Computed values

When anatase-phase TiO2 in which cerium replaces 4 of the titanium atoms in 8 formula units (one quasi-random cell, stress-free, space group P21) is calculated with LDA (remark: not checked against measurements; the anatase cell is probably only metastable; the anatase cell is partly reconstructed; one mode may be slightly unstable), the calculated band gap is 1.9 eV. We ran ωB97X-D3(BJ) on the transition state of the gas-phase ligand exchange Ir(EtCp)(chd) + AlCl3 → Ir(chd)Cl + Al(EtCp)Cl2 (singlet path, step 1 of 2; chd: 1,3-cyclohexadiene) and found that its separation of the aluminum and carbon atoms between which the reaction forms a bond is 2.07 Å and its Al-C MBO (bond formed on reaction) is 0.72. We ran r2SCAN on r2SCAN+rVV10 geometries on a surface O atom (bonded to H and 2 Al; donating an H bond to F; 2.0 Å below the adsorbate-free surface's top heavy atom) beside reacted HF (split into F (on Al) and H (on O)) on amorphous Al2O3 with 7.2 F per nm² (coverage 0.90 per nm²) (remark: one small patch, and a learned potential made the glass; the surface is metastable, as it has a lower form; other products may be lower) and found that its initial-state Bader charge of O (no core hole) is -1.51 e and its Bader charge of O with the core hole (hole charge included) is -0.90 e. We ran LAK on r2SCAN geometries on an O atom (bonded to 3 In and 1 Ga; 3.84 Å from the defect) at interstitial H (charge -1; as H on metal; nearest metals Ga at 1.6 Å, In at 2.5 Å, In at 2.7 Å, Ga at 3.2 Å and Ga at 3.3 Å) in amorphous phase of In-Ga-Zn-O with 3:2:1 cation stoichiometry (remark: such values missed their lab check; a learned potential made the glass; usually not the lowest form at this charge; includes a lasting rearrangement of the glass) and found that its NQCC C_Q for ¹⁷O is -2.26 MHz. We ran rev-vdW-DF2 on the band of the Si-O stretch of OH bonded to Si (mixed with the motion of the slab's own bonds; the higher in wavenumber of 2 such; 2 modes per cell) at the reacting site after the step O-H* + SiMe2(NMe2)2 → O-SiMe(NMe2)2* + CH4 on amorphous SiO2 surface carrying 4.1 × 10¹⁴ OH/cm² (1.5 nm² cell) (remark: one small patch, and a learned potential made the glass; the product may have lower forms) and found that its average bond length for the stretching mode is 1.616 Å. When the aqueous cleavage of the In-O bond of [In(OH)3-OSi(OH)3]⁻ (a cluster model of a silicate of In) by HF with H3O⁺ (3 further explicit waters, etchant at 1 mol/L, its parts already together, a path on which the metal first binds the new group) is calculated with LC-ωPBE-D3(BJ)/SMD//B3LYP-D4 (remark: this method missed its lab check; the metal has fewer neighbors than in many solids, so may react far more easily than its film; the metal may hold too few waters; ωB97M-V's barriers on metals are below measured ones; forms with a further bridge, which can be much lower, were left out), the free energy of activation ΔG_act (25 °C, max. rise from reactants or any prior minimum) is 32.4 kJ mol⁻¹ and the lg(k/s⁻¹) per bond from Eyring theory at 25 °C and c(preassociated etchant) = 1 mol/L is 7.1. When polar orthorhombic (Pca21) Hf0.5Zr0.5O2 with Gd on 12.5% of the cation sites, Si on 6.25% of the cation sites and compensating vacancies on 3.12% of the O sites (stress-free, one quasi-random Hf13Zr13Gd4Si2O62 cell, uniform polarization reversal with oxygen crossing the cation planes, through Pbcm) is calculated with HSE06 on r2SCAN+rVV10 geometries (remark: not checked against measurements; a more distorted form of the stress-free polar phase is lower), the energy barrier for polarization reversal is 192.6 meV per formula unit. We ran r2SCAN on an O atom (bonded to 1 In and 3 Zn; 3.32 Å from the defect) at an O vacancy (charge 0; the missing O was bonded to 2 In and 2 Zn; nearest metals In at 1.7 Å, Zn at 2.3 Å, In at 2.5 Å, Zn at 2.6 Å and Zn at 3.1 Å) in amorphous InZnO_x (In/Zn = 1/3) (remark: not checked against measurements; a learned potential made the glass; it may ionize in a larger cell; includes a lasting rearrangement of the glass; with the core hole its sign may differ) and found that its O 1s binding energy shift in the initial-state approximation, relative to the O mean in the pristine film is 0.46 eV and its O 1s binding energy shift without final-state effects, relative to the same atom in the absence of the defect is 0.11 eV. We ran RPBE//rev-vdW-DF2 on the reaction MoO(acac)2(OH)* + H* → MoO(acac)2* + H2O* on Mo(321) (acac: acetylacetonate) (remark: a lower path, on which other bonds change too, may exist; only an estimate, as no saddle converged) and found that its energy barrier measured from the isolated adsorbed reactants is 2.46 eV. When Lu on Hf's site in monoclinic HfO2 in P21/c (net spin 1 μB at charge 0 and 0 μB at charge -1) is calculated with HSE06 (remark: the same atoms are lower as another defect; from an extrapolated curve; such values missed their lab check), the lattice relaxation energy in charge state 0, starting from the relaxed structure of charge state -1 is 0.97 eV and the Huang–Rhys factor S for relaxation in charge state 0 from the geometry of charge state -1 is 30. When an H atom (neighbours Ga at 1.62 Å (which has 4 O), In at 2.17 Å (5 O); nearest O at 2.40 and 2.44 Å) at an O vacancy holding two H (charge 0; as two H on metals; the missing O was bonded to 3 In and 1 Ga; nearest metals In at 2.2 Å, In at 2.2 Å, In at 2.2 Å, Ga at 2.3 Å and In at 3.1 Å) in amorphous In-Ga-Zn oxide (In:Ga:Zn = 4:1:1) is calculated with LAK on r2SCAN geometries (remark: such values missed their lab check, which had only other elements; a learned potential made the glass), the nuclear quadrupole coupling constant C_Q of ²H is 0.081 MHz and the asymmetry parameter of the nuclear quadrupole interaction is 0.04. We ran r2SCAN+rVV10 on a surface W atom (bonded to 10 W, and to 2 F of the adsorbate; 0.1 Å above the adsorbate-free surface's top heavy atom) beside reacted NF3 (split into N (on W) and 3 × F (on W)) on pristine W(110) (coverage 0.88 per nm²) (remark: other products may be lower) and found that its shortest W–W bond length is 2.64 Å, its d_max(W–W) is 3.29 Å, its shortest W–F bond length to the adsorbate is 2.10 Å and its d_max(W–F) to the adsorbate is 2.26 Å.